{"compound": "Ta4Cr2C3", "space_group": "P3m1", "system": "neutral Cr vacancy (site 1 of 2), 36-atom cell", "method": "DFT-PBEsol", "electronic density of states near the Fermi level (within about 0.4 eV) [states/eV per atom]": 0.471}
{"compound": "Ga2SeS", "space_group": "R3m, #160", "system": "ultrathin sheet, 2L", "method": "DFT (LDA)", "remark": "doubtful", "VBM depth below vacuum [eV]": 6.09}
{"compound": "Pb2ScNaO6", "space_group": "R3, #146", "system": "bismuth replacing lead (Bi(Pb)) (site 1 of 2), 1 of 6 replaced", "method": "PET-OMat-S (machine-learned potential)", "substitutional energy [eV]": -0.46}
{"compound": "AgPd2B", "space_group": "R3m, #160", "system": "neutral nitrogen interstitial (N(i)), 28-site supercell, all Δμ = 0 relative to the elemental phases", "method": "BEEF-vdW", "remark": "doubtful: it includes the strain energy of another functional's geometry", "energy of formation [eV]": 1.90}
{"compound": "Rh3La", "space_group": "C2/m, #12", "system": "platinum replacing rhodium (Pt(Rh)) (site 3 of 3), 1 of 27 replaced", "method": "DFT-HSE06", "substitutional energy [eV]": -0.77}
{"compound": "Cu4Ni5Co", "space_group": "P4/mmm, #123", "system": "zinc replacing copper (Zn(Cu)) (site 2 of 2), dopant: Zn, 25%", "method": "DFT (LDA)", "electronic density of states near the Fermi level (within about 0.4 eV) [states/eV per atom]": 1.075, "spin polarization P close to the Fermi level [%]": -21.21, "net μ_spin per cell [μB]": 2.614, "largest on-site spin moment [μB]": 1.588}
{"compound": "PbLaSbO6", "space_group": "P312, #149", "method": "DFT-PBEsol", "formation energy from the elements [eV atom⁻¹]": -1.89}
{"compound": "BiScSr2O6", "space_group": "P2_1/c, #14", "method": "HISS+SOC", "remark": "doubtful", "effective mass of electrons [m₀]": 0.64}
{"compound": "Sc8Si3Te4Se", "space_group": "R-3m", "system": "Mo substituting for Sc (next to 3 Si and 3 Te), 1 in 16", "method": "DFT-r2SCAN", "unit cell dimension a [Å]": 7.941, "c-axis length [Å]": 19.97, "avg. dopant–NN distance (6 neighbors) [Å]": 2.775, "ΔV_atom/V_atom [%]": -1.439}
{"compound": "Ag3Al", "space_group": "C2/c", "system": "(001) surface, 7.0 Å film", "method": "HSEsol", "remark": "doubtful: it includes the strain energy of another functional's geometry", "surface energy σ [J/m2]": 1.01}
{"compound": "Pd3Se (110)", "space_group": "Cmcm, #63", "system": "13.6 Å thick film", "method": "DFT-r2SCAN", "electronic density of states near the Fermi level (within about 0.2 eV) [states/eV per atom]": 0.550}
{"compound": "Ga3InP3As (11-20)", "space_group": "R3m, #160", "system": "7.9 Å thick film", "method": "HISS", "conduction band minimum below the vacuum level [eV]": 3.81}
{"compound": "Ni11HfP", "space_group": "C2/m, #12", "method": "DFT-HSE06", "electronic density of states near the Fermi level (within about 0.4 eV) [states/eV per atom]": 0.679}
{"compound": "VNb2C2", "system": "(001) slab, thickness t ≈ 11 Å (ordered-cell indices)", "method": "optB88-vdW", "electronic density of states near the Fermi level (within about 0.2 eV) [states/eV per atom]": 0.675}
{"compound": "MgPbS2", "space_group": "C2/m", "method": "PET-OMat-S (machine-learned potential)", "Hill shear modulus [GPa]": 33.14, "Young's modulus (Voigt–Reuss–Hill average) [GPa]": 83.44, "Hill-averaged Poisson ratio": 0.259, "polycrystalline longitudinal sound velocity [km s⁻¹]": 4.317, "isotropic aggregate V_S [km s⁻¹]": 2.462, "elastic Debye temperature θ_D [K]": 288.8}
{"compound": "Cs3RbGe2Cl6Br2", "space_group": "Amm2", "method": "DFT-HSE06", "remark": "doubtful: the cell and its end members may not have kept one structure", "ΔE_mix vs. I4mm Cs2GeCl3Br and I4mm Rb2GeCl3Br [meV per atom]": -0.978}